Calculations on a C substitutional on As adjacent to the H interstitial in aluminum arsenide (AlAs) (q = 0, C3v) with PBEsol at r2SCAN's lattice yield a d(C–H) at the defect (64-atom host supercell, 1 k-point) of 1.131 Å.

Calculations on a C atom (in a molecule with no bond to the surface; bonded to 3 H and N) of intact adsorbed MeNH2 on amorphous SiO₂ with 4.1 OH groups/nm² (coverage 0.69 × 10¹⁴ cm⁻²) with r2SCAN+rVV10 (remark: one small patch, and a learned potential made the glass; the surface is metastable, as it has a lower form) yield a bond distance R(C–H) of 1.09 Å, a bond distance R(C–N) of 1.47 Å and a Δz above the uppermost heavy atom of the adsorbate-free surface of 0.5 Å.

With r2SCAN+rVV10, we obtain for a C atom (in C4H10AlO; bonded to H, O and 2 C) of reacted AlMe2(OiPr) (split into C4H10AlO (on Hf and O) and CH3 (on Hf)) on bare m-HfO₂(001) surface (coverage 0.95 × 10¹⁴ cm⁻²) (remark: the surface is metastable, as it has a lower form; other products may be lower) a bond distance R(C–H) of 1.09 Å, a bond distance R(C–O) of 1.49 Å, a d_min(C–C) of 1.51 Å, a longest C-C bond distance of 1.52 Å and a Δz above the uppermost heavy atom of the adsorbate-free surface of 2.0 Å.

Calculations on a C atom (bonded to 3 H and C; one of 2 alike) of intact adsorbed AlMe2(OiPr) on W(110) (clean surface) (coverage 0.88 × 10¹⁴ cm⁻²) with r2SCAN+rVV10 (remark: at best metastable, as a reacted form is lower) yield a bond distance R(C–H) of 1.09 Å, an interatomic distance between bonded C atoms of 1.51 Å and a Δz above the uppermost heavy atom of the adsorbate-free surface of 3.8 Å.

Calculations on a C atom (bonded to H and 2 C, and to Ir of the surface; one of 4 alike) of intact adsorbed CoCp2 on Ir(111) (clean surface) (coverage 0.98 × 10¹⁴ cm⁻²) with r2SCAN+rVV10 (remark: partly dissociated, with a bond stretched by over 18%; may be in another magnetic state) yield a bond distance R(C–H) of 1.09 Å, a d_min(C–C) of 1.48 Å, a longest C-C bond distance of 1.52 Å, a C–Ir bond length to the surface of 2.14 Å and a Δz above the uppermost heavy atom of the adsorbate-free surface of 2.1 Å.

With r2SCAN+rVV10, we obtain for a C atom (bonded to 3 H and C; 2.3 Å above the adsorbate-free surface's top heavy atom) of intact adsorbed SiH2(NHtBu)2 on bare β-Si3N4(0001) (coverage 0.67 per nm²) (remark: the surface is metastable, as it has a lower form; partly dissociated, with a bond stretched by over 18%; at best metastable, as a reacted form is lower) a bond distance R(C–H) of 1.09 Å and an interatomic distance between bonded C atoms of 1.53 Å.

Calculations on a C atom (in C13H17HfO; bonded to H, 2 C and Hf; one of 8 alike) of reacted Hf(MeCp)2Me(OMe) (split into C13H17HfO (on Mo and O) and CH3 (on Mo)) on O(2×1)/Mo(110) with threefold-hollow adsorption at θ_O = 0.5 (coverage 0.55 × 10¹⁴ cm⁻²) with r2SCAN+rVV10 (remark: other products may be lower) yield a bond distance R(C–H) of 1.08 Å, a d_min(C–C) of 1.41 Å, a longest C-C bond distance of 1.42 Å, a bond distance R(C–Hf) of 2.49 Å and a Δz above the uppermost heavy atom of the adsorbate-free surface of 2.3 Å.

Calculations on a C atom (bonded to 3 H and Al) of intact adsorbed AlMeCl2 on bare Ru(0001) (coverage 0.99 per nm²) with r2SCAN+rVV10 (remark: at best metastable, as a reacted form is lower) yield a bond distance R(C–H) of 1.09 Å, a bond distance R(C–Al) of 1.95 Å and a Δz above the uppermost heavy atom of the adsorbate-free surface of 3.8 Å.

Calculations on a C atom (bonded to 3 H and C; one of 2 alike) of intact adsorbed AlMe2(OiPr) on clean anatase TiO₂(101) (coverage 0.86 × 10¹⁴ cm⁻²) with r2SCAN+rVV10 yield a bond distance R(C–H) of 1.09 Å, an interatomic distance between bonded C atoms of 1.51 Å and a Δz above the uppermost heavy atom of the adsorbate-free surface of 2.7 Å.

With r2SCAN+rVV10, we obtain for a C atom (bonded to 2 H, C and Al; one of 2 alike) of intact adsorbed AlEt3 on GaN(101̄0) (clean surface) (coverage 1.01 × 10¹⁴ cm⁻²) (remark: at best metastable, as a reacted form is lower) a bond distance R(C–H) of 1.10 Å, an interatomic distance between bonded C atoms of 1.53 Å, a bond distance R(C–Al) of 1.98 Å and a Δz above the uppermost heavy atom of the adsorbate-free surface of 2.9 Å.

Calculations on a C atom (in C2H5; bonded to 2 H and C, and to Pt of the surface; one of 2 alike) of reacted AlEt3 (split into C2H5Al (on Pt) and 2 × C2H5 (on Pt)) on Pt(111) (clean surface) (coverage 0.94 × 10¹⁴ cm⁻²) with r2SCAN+rVV10 (remark: other products may be lower) yield a bond distance R(C–H) of 1.09 Å, an interatomic distance between bonded C atoms of 1.51 Å, a C–Pt bond length to the surface of 2.07 Å and a Δz above the uppermost heavy atom of the adsorbate-free surface of 2.3 Å.

With r2SCAN+rVV10, we obtain for a C atom (in C2H6Ga; bonded to 3 H and Ga; one of 2 alike) of the adsorbed product of the step O-H* + GaMe3 → O-GaMe2* + CH4 on hydroxylated rutile SnO₂(110), 4.7 OH_t and 4.7 OH_b per nm² (coverage 0.78 × 10¹⁴ cm⁻²) (remark: the product may have lower forms) a bond distance R(C–H) of 1.09 Å, a bond distance R(C–Ga) of 1.96 Å and a Δz above the uppermost heavy atom of the adsorbate-free surface of 2.0 Å.

Calculations on a C atom (in C4H10AlO; bonded to 3 H and C; 3.2 Å above the adsorbate-free surface's top heavy atom) of reacted AlMe2(OiPr) (split into C4H10AlO (on Ga and O) and CH3 (on Ga)) on bare β-Ga2O3(010) (coverage 0.73 per nm²) with r2SCAN+rVV10 (remark: the surface is metastable, as it has a lower form; other products may be lower) yield a bond distance R(C–H) of 1.09 Å and an interatomic distance between bonded C atoms of 1.51 Å.